Relaxed structures from a DFT study of the reaction O-H* + Si2Cl6 → O-Si(SiCl3)Cl2* + HCl (first ligand exchange; SiCl3 = trichlorosilyl) on hydroxylated bixbyite Y2O3(111), with 3.1 bridging OH per nm²

They can include metastable forms and reference structures, such as a clean host or a free molecule. Learned potentials proposed many of the starting structures, and made any amorphous part.

A slab (Cl5H11O78Si2Y48), relaxed in r2SCAN+rVV10 with the first 49 atoms held:
144
Lattice="14.9658 0 0 -7.4829 12.9608 0 0 0 27.5" pbc="T T F"
H -1.825 3.313 6.002
H 5.525 9.718 6.001
H -3.696 12.884 6
H 0.259 6.599 6.153
H -1.896 9.438 6.152
H 1.63 9.884 6.155
O -1.912 3.443 6.949
O 5.454 9.577 6.948
O -3.539 12.894 6.947
O 0.044 6.606 7.089
O -1.782 9.615 7.089
O 1.737 9.692 7.09
O 3.625 6.319 7.573
O -3.821 6.657 7.573
O 0.195 12.936 7.573
O 10.947 0.073 7.771
O 9.253 3.141 7.771
O 2.074 3.438 7.77
O 5.58 3.372 7.772
O 7.615 6.438 7.772
O 9.425 9.44 7.77
Y -1.958 5.545 8.085
Y 3.656 8.487 8.086
Y -1.699 11.879 8.085
Y 3.739 2.058 8.239
Y 7.326 2.067 8.162
Y 11.31 2.204 8.24
Y 9.509 5.306 8.162
Y 5.612 5.577 8.162
Y 7.398 8.688 8.24
Y 1.765 5.472 8.426
Y -0.001 8.637 8.361
Y -3.624 8.691 8.426
Y 1.857 11.748 8.427
Y 0.221 2.395 8.503
Y -5.519 11.567 8.505
Y 5.295 11.95 8.504
O 1.839 0.818 8.775
O 13.335 1.179 8.775
O 7.274 10.954 8.776
O 5.481 0.798 9.087
O 11.531 4.343 9.086
O -0.263 4.528 9.118
O 5.435 7.81 9.087
O 3.69 10.464 9.118
O -3.429 10.92 9.118
O -1.657 7.545 9.301
O 1.773 7.75 9.302
O -0.12 10.617 9.302
O 7.58 2.299 10.314
O 5.723 5.239 10.298
O 9.177 5.398 10.311
O 11.025 1.927 10.472
O 3.642 2.431 10.457
O 7.781 8.584 10.477
O 2.025 5.156 10.633
O 1.979 12.149 10.62
O 0.226 2.145 10.733
O -4.003 8.626 10.664
O -5.721 11.668 10.735
O 5.477 12.076 10.735
Y 2.098 0.94 11.1
Y 13.086 1.339 11.127
Y 7.242 10.664 11.107
Y 5.619 1.338 11.187
Y 10.999 4.195 11.19
Y 5.827 7.427 11.199
Y -0.004 4.319 11.329
Y -3.716 10.798 11.343
Y 7.489 4.316 11.371
Y 3.969 4.433 11.437
Y 3.715 10.812 11.362
Y 0.205 10.968 11.419
Y 9.155 1.22 11.497
Y 1.857 7.28 11.536
Y 9.348 7.305 11.485
Y -2.087 7.698 11.577
O -0.234 6.484 11.928
O 4.022 0.019 11.985
O 12.932 3.47 11.999
O 5.469 9.485 11.997
O 1.835 9.571 12.019
O 3.924 6.665 12.122
O -1.678 9.943 12.071
O 7.203 0.025 12.201
O 11.323 6.2 12.183
O 5.769 3.225 12.356
O 9.295 3.384 12.406
O 7.386 6.332 12.388
O 13.164 0.865 13.349
O 1.652 1.104 13.328
O 7.608 10.972 13.332
O 0.272 4.123 13.534
O 3.423 4.231 13.528
O -4.09 10.643 13.536
O 9.534 0.778 13.579
O 9.459 7.836 13.579
O 3.716 11.134 13.571
O 1.674 7.373 13.825
O -1.848 7.794 13.876
Y -1.757 3.133 14.208
Y -0.213 6.226 14.19
Y 2.335 9.453 14.249
Y 5.647 9.906 14.235
Y -3.89 12.912 14.188
Y 14.953 0.006 14.273
Y -2.165 9.949 14.334
Y 3.66 6.322 14.38
Y -3.756 6.556 14.421
Y 7.502 0.208 14.47
Y 5.4 3.347 14.505
Y 7.622 6.575 14.542
Y 1.935 3.058 14.571
Y 9.392 3.073 14.571
O 4.155 8.408 14.615
Y 9.126 9.723 14.577
Y 11.26 0.124 14.728
O -1.913 12.143 14.651
O 7.317 2.31 14.799
O -2.083 5.179 14.851
O 9.383 5.266 14.92
O 5.704 5.473 14.896
O 3.808 1.947 15.082
O 11.367 2.315 15.072
O 7.267 8.672 15.094
O 0.31 10.396 15.069
O -0.038 2.031 15.546
O -5.68 11.979 15.532
O 5.864 11.973 15.538
O -3.951 8.709 15.645
O 1.925 5.155 15.693
O 9.21 0.149 16.138
H 5.697 11.691 16.443
H -0.27 2.002 16.478
H -5.631 12.168 16.474
H 1.847 5.314 16.638
H -3.72 8.724 16.577
Cl 3.391 10.677 16.617
Si 0.326 10.325 16.687
Cl 1.052 8.415 17.171
Cl -1.68 10.076 17.323
Si 1.15 12.397 17.44
Cl 6.835 0.449 17.824
Cl 2.187 12.522 19.192

A slab (Cl6H12O78Si2Y48), relaxed in r2SCAN+rVV10 with the first 49 atoms held:
146
Lattice="14.9658 0 0 -7.4829 12.9608 0 0 0 27.5" pbc="T T F"
H -1.825 3.313 6.002
H 5.525 9.718 6.001
H -3.696 12.884 6
H 0.259 6.599 6.153
H -1.896 9.438 6.152
H 1.63 9.884 6.155
O -1.912 3.443 6.949
O 5.454 9.577 6.948
O -3.539 12.894 6.947
O 0.044 6.606 7.089
O -1.782 9.615 7.089
O 1.737 9.692 7.09
O 3.625 6.319 7.573
O -3.821 6.657 7.573
O 0.195 12.936 7.573
O 10.947 0.073 7.771
O 9.253 3.141 7.771
O 2.074 3.438 7.77
O 5.58 3.372 7.772
O 7.615 6.438 7.772
O 9.425 9.44 7.77
Y -1.958 5.545 8.085
Y 3.656 8.487 8.086
Y -1.699 11.879 8.085
Y 3.739 2.058 8.239
Y 7.326 2.067 8.162
Y 11.31 2.204 8.24
Y 9.509 5.306 8.162
Y 5.612 5.577 8.162
Y 7.398 8.688 8.24
Y 1.765 5.472 8.426
Y -0.001 8.637 8.361
Y -3.624 8.691 8.426
Y 1.857 11.748 8.427
Y 0.221 2.395 8.503
Y -5.519 11.567 8.505
Y 5.295 11.95 8.504
O 1.839 0.818 8.775
O 13.335 1.179 8.775
O 7.274 10.954 8.776
O 5.481 0.798 9.087
O 11.531 4.343 9.086
O -0.263 4.528 9.118
O 5.435 7.81 9.087
O 3.69 10.464 9.118
O -3.429 10.92 9.118
O -1.657 7.545 9.301
O 1.773 7.75 9.302
O -0.12 10.617 9.302
O 7.589 2.296 10.312
O 5.695 5.24 10.302
O 9.173 5.39 10.301
O 11.027 1.93 10.483
O 3.64 2.436 10.481
O 7.773 8.582 10.474
O 2.042 5.153 10.639
O -4.038 8.608 10.636
O 0.224 2.139 10.737
O -5.737 11.685 10.734
O 5.501 12.082 10.739
O 1.994 12.155 10.651
Y 2.097 0.942 11.133
Y 13.087 1.332 11.116
Y 7.251 10.662 11.114
Y 5.618 1.335 11.194
Y 10.995 4.202 11.182
Y 5.827 7.419 11.19
Y 0.027 4.316 11.317
Y 7.474 4.319 11.333
Y -3.741 10.788 11.321
Y 3.732 10.791 11.32
Y 9.147 1.214 11.513
Y 3.967 4.437 11.485
Y 1.871 7.292 11.541
Y 9.339 7.299 11.473
Y -2.102 7.681 11.533
Y 0.224 10.932 11.537
O -0.229 6.463 11.923
O 1.97 9.519 11.907
O -1.749 9.899 11.905
O 4.026 0.018 12.009
O 12.945 3.466 11.982
O 5.478 9.458 12.001
O 7.22 0.072 12.213
O 11.304 6.202 12.16
O 3.931 6.695 12.18
O 5.791 3.232 12.376
O 9.265 3.403 12.392
O 7.385 6.323 12.377
O 7.608 10.987 13.334
O 13.114 0.904 13.411
O 1.611 1.112 13.38
O -4.041 10.638 13.515
O 3.748 11.145 13.53
O 0.276 4.09 13.559
O 3.424 4.263 13.576
O 9.464 7.835 13.567
O 9.612 0.91 13.656
O 1.612 7.468 13.842
O 0.187 10.645 13.838
O -1.833 7.796 13.861
Y -1.665 3.169 14.143
Y -0.219 6.235 14.164
Y 2.158 9.642 14.155
Y 5.629 9.825 14.222
Y -1.984 10.004 14.15
Y -3.871 12.892 14.229
Y 7.472 12.929 14.334
Y 3.642 6.427 14.436
Y -3.765 6.593 14.4
Y 0.075 12.881 14.435
Y 9.255 3.075 14.516
Y 5.438 3.341 14.523
Y 7.629 6.576 14.531
Y 11.321 0.028 14.644
Y 9.18 9.731 14.57
Y 1.993 3.086 14.65
O -2.155 5.156 14.702
O 7.33 2.196 14.899
O 9.369 5.25 14.922
O 5.704 5.505 14.893
O 3.994 8.565 14.852
O -1.937 12.14 14.865
O 3.847 1.955 15.043
O 7.284 8.664 15.071
O 11.349 2.382 15.336
O 5.719 11.801 15.492
O -5.645 11.951 15.487
O 1.98 5.25 15.647
O -0.203 1.977 15.659
O -3.906 8.715 15.674
O 1.989 11.895 15.674
H 11.433 2.803 16.204
H 5.945 11.793 16.431
H -5.748 12.172 16.424
H 1.738 5.282 16.578
H -3.771 8.737 16.625
H 1.942 11.786 16.628
Si -0.187 2.179 17.268
Cl -0.574 4.37 17.351
Cl 1.826 2.466 17.827
Cl -7.409 12.865 17.839
Cl 11.651 0.224 17.969
Cl 11.41 3.382 18.505
Si 12.816 1.859 18.569
Cl 13.294 1.593 20.53

A slab (Cl6H12O78Si2Y48), relaxed in r2SCAN+rVV10 with the first 49 atoms held:
146
Lattice="14.9658 0 0 -7.4829 12.9608 0 0 0 27.5" pbc="T T F"
H -1.825 3.313 6.002
H 5.525 9.718 6.001
H -3.696 12.884 6
H 0.259 6.599 6.153
H -1.896 9.438 6.152
H 1.63 9.884 6.155
O -1.912 3.443 6.949
O 5.454 9.578 6.948
O -3.539 12.894 6.947
O 0.044 6.606 7.089
O -1.782 9.615 7.089
O 1.737 9.692 7.09
O 3.625 6.319 7.573
O -3.821 6.657 7.573
O 0.195 12.936 7.573
O 10.947 0.073 7.771
O 9.253 3.142 7.771
O 2.074 3.438 7.77
O 5.58 3.372 7.772
O 7.615 6.438 7.772
O 9.425 9.44 7.77
Y -1.958 5.546 8.085
Y 3.656 8.487 8.086
Y -1.699 11.879 8.085
Y 3.739 2.058 8.239
Y 7.326 2.067 8.162
Y 11.31 2.204 8.24
Y 9.509 5.306 8.162
Y 5.612 5.577 8.162
Y 7.398 8.688 8.24
Y 1.765 5.472 8.426
Y -0.001 8.637 8.362
Y -3.624 8.691 8.426
Y 1.857 11.748 8.427
Y 0.221 2.395 8.503
Y -5.519 11.567 8.505
Y 5.295 11.95 8.504
O 1.839 0.818 8.775
O 13.334 1.179 8.775
O 7.274 10.954 8.776
O 5.481 0.798 9.087
O 11.531 4.343 9.086
O -0.264 4.528 9.118
O 5.435 7.81 9.087
O 3.69 10.464 9.118
O -3.429 10.92 9.118
O -1.657 7.545 9.301
O 1.773 7.75 9.302
O -0.12 10.617 9.302
O 7.571 2.313 10.309
O 5.703 5.243 10.308
O 9.174 5.397 10.309
O 11.025 1.927 10.478
O 3.641 2.444 10.477
O 7.781 8.58 10.479
O 2.046 5.156 10.642
O -4.038 8.605 10.644
O 1.99 12.149 10.643
O 0.229 2.147 10.732
O -5.735 11.684 10.733
O 5.505 12.081 10.733
Y 2.101 0.945 11.111
Y 13.093 1.342 11.11
Y 7.253 10.663 11.111
Y 5.617 1.342 11.189
Y 10.992 4.189 11.19
Y 5.84 7.421 11.189
Y 0.007 4.32 11.321
Y -3.741 10.791 11.323
Y 3.734 10.802 11.323
Y 7.482 4.318 11.361
Y 9.129 1.215 11.488
Y 3.973 4.442 11.487
Y 1.879 7.293 11.535
Y 9.346 7.294 11.491
Y -2.103 7.683 11.536
Y 0.224 10.933 11.536
O -0.222 6.485 11.908
O 1.975 9.519 11.909
O -1.753 9.905 11.912
O 4.025 0.022 12.009
O 12.931 3.47 12.006
O 5.49 9.461 12.007
O 7.185 0.056 12.187
O 11.318 6.188 12.192
O 3.945 6.702 12.189
O 5.783 3.231 12.391
O 9.273 3.392 12.395
O 7.39 6.33 12.395
O 13.182 0.865 13.35
O 1.642 1.107 13.35
O 7.623 10.983 13.347
O 0.277 4.117 13.526
O -4.052 10.658 13.528
O 3.77 11.135 13.531
O 9.533 0.828 13.587
O 3.435 4.286 13.587
O 9.481 7.833 13.594
O 1.643 7.464 13.852
O -1.835 7.801 13.857
O 0.194 10.639 13.858
Y -0.199 6.236 14.144
Y 2.178 9.657 14.146
Y -1.758 3.153 14.209
Y 5.623 9.859 14.212
Y -1.978 10.011 14.152
Y -3.868 12.901 14.216
Y 7.482 12.957 14.287
Y 3.654 6.431 14.425
Y -3.732 6.581 14.428
Y 0.081 12.9 14.423
Y 9.349 3.042 14.547
Y 5.446 3.327 14.542
Y 11.316 0.148 14.575
Y 1.951 3.08 14.572
Y 7.641 6.575 14.551
Y 9.178 9.726 14.571
O 7.335 2.176 14.912
O -2.052 5.192 14.866
O 9.392 5.258 14.941
O 5.71 5.496 14.93
O 4.013 8.571 14.875
O -1.952 12.143 14.875
O 3.809 1.966 15.097
O 11.354 2.318 15.098
O 7.276 8.68 15.086
O -0.048 2.032 15.562
O 5.744 11.901 15.562
O -5.7 11.981 15.562
O 1.875 5.217 15.696
O -3.896 8.733 15.694
O 2.02 11.992 15.705
H -0.28 2.042 16.494
H 5.853 11.693 16.494
H -5.574 12.175 16.495
H 1.791 5.343 16.645
H -3.758 8.718 16.645
H 1.955 11.849 16.653
Cl 11.335 5.521 17.579
Cl 8.227 6.86 17.641
Cl 8.614 3.499 17.662
Si 9.416 5.293 18.206
Si 9.461 5.331 20.533
Cl 10.679 3.85 21.222
Cl 10.181 7.134 21.161
Cl 7.586 5.061 21.28

A slab (Cl5H11O78Si2Y48), relaxed in r2SCAN+rVV10 with the first 49 atoms held:
144
Lattice="14.9658 0 0 -7.4829 12.9608 0 0 0 27.5" pbc="T T F"
H -1.825 3.313 6.002
H 5.525 9.718 6.001
H -3.696 12.884 6
H 0.259 6.599 6.153
H -1.896 9.438 6.152
H 1.63 9.884 6.155
O -1.912 3.443 6.949
O 5.454 9.577 6.948
O -3.539 12.894 6.947
O 0.044 6.606 7.089
O -1.782 9.615 7.089
O 1.737 9.692 7.09
O 3.625 6.319 7.573
O -3.821 6.657 7.573
O 0.195 12.936 7.573
O 10.947 0.073 7.771
O 9.253 3.141 7.771
O 2.074 3.438 7.77
O 5.58 3.372 7.772
O 7.615 6.438 7.772
O 9.425 9.44 7.77
Y -1.958 5.545 8.085
Y 3.656 8.487 8.086
Y -1.699 11.879 8.085
Y 3.739 2.058 8.239
Y 7.326 2.067 8.162
Y 11.31 2.204 8.24
Y 9.509 5.306 8.162
Y 5.612 5.577 8.162
Y 7.398 8.688 8.24
Y 1.765 5.472 8.426
Y -0.001 8.637 8.361
Y -3.624 8.691 8.426
Y 1.857 11.748 8.427
Y 0.221 2.395 8.503
Y -5.519 11.567 8.505
Y 5.295 11.95 8.504
O 1.839 0.818 8.775
O 13.335 1.179 8.775
O 7.274 10.954 8.776
O 5.481 0.798 9.087
O 11.531 4.343 9.086
O -0.263 4.528 9.118
O 5.435 7.81 9.087
O 3.69 10.464 9.118
O -3.429 10.92 9.118
O -1.657 7.545 9.301
O 1.773 7.75 9.302
O -0.12 10.617 9.302
O 7.568 2.32 10.305
O 5.698 5.243 10.309
O 9.17 5.396 10.306
O 11.029 1.927 10.472
O 3.637 2.441 10.479
O 7.778 8.581 10.475
O 2.035 5.16 10.648
O -4.039 8.609 10.646
O 2.002 12.154 10.637
O 0.231 2.15 10.735
O -5.732 11.678 10.738
O 5.507 12.079 10.732
Y 2.1 0.943 11.115
Y 13.097 1.34 11.109
Y 7.251 10.662 11.107
Y 5.614 1.341 11.19
Y 10.992 4.184 11.183
Y 5.829 7.419 11.19
Y 0 4.326 11.332
Y -3.74 10.786 11.333
Y 3.739 10.797 11.324
Y 7.478 4.318 11.362
Y 9.132 1.223 11.477
Y 3.966 4.442 11.486
Y 1.865 7.293 11.545
Y 9.336 7.295 11.48
Y -2.109 7.689 11.539
Y 0.248 10.95 11.516
O -0.244 6.493 11.935
O 1.983 9.515 11.907
O -1.73 9.907 11.892
O 4.023 0.01 12.015
O 12.931 3.463 12.002
O 5.492 9.46 12.007
O 7.195 0.075 12.171
O 11.312 6.187 12.172
O 3.933 6.702 12.189
O 5.781 3.23 12.39
O 9.275 3.391 12.385
O 7.383 6.335 12.391
O 13.188 0.854 13.346
O 7.629 10.973 13.345
O 1.64 1.099 13.352
O 0.271 4.13 13.542
O 3.773 11.128 13.532
O 9.546 0.833 13.573
O 3.432 4.28 13.582
O 9.476 7.841 13.58
O -4.012 10.618 13.569
O 0.233 10.691 13.805
O 1.622 7.466 13.862
O -1.888 7.829 13.911
Y -1.883 10.054 14.111
Y -1.757 3.137 14.206
Y -0.228 6.246 14.182
Y 2.179 9.655 14.154
Y 5.615 9.852 14.215
Y -3.866 12.894 14.227
Y -7.481 12.956 14.297
Y 3.641 6.423 14.428
Y 11.194 6.526 14.386
Y 0.101 12.934 14.409
Y 9.362 3.047 14.538
Y 5.446 3.328 14.542
Y 7.627 6.568 14.546
Y 9.141 9.731 14.546
Y 11.319 0.14 14.574
Y 1.952 3.08 14.578
O -2.103 5.17 14.818
O -1.927 12.174 14.842
O 7.354 2.202 14.912
O 9.372 5.251 14.897
O 5.699 5.497 14.919
O 4.011 8.564 14.865
O 3.812 1.962 15.088
O 11.358 2.303 15.095
O 7.273 8.67 15.086
O -0.048 2.026 15.562
O 5.745 11.892 15.56
O -5.701 11.966 15.55
O 1.909 5.198 15.703
O 2.019 11.986 15.694
O -4.098 8.551 15.916
H -0.273 2.032 16.497
H 5.848 11.687 16.493
H -5.556 12.063 16.496
H 1.815 5.361 16.644
H 1.951 11.852 16.644
Cl -0.484 9.821 16.892
Cl -0.699 6.588 17.461
Si -3.809 8.523 17.465
Si -1.527 8.397 17.986
Cl 10.326 6.907 18.417
Cl -4.47 10.234 18.417
Cl -1.134 8.721 19.956
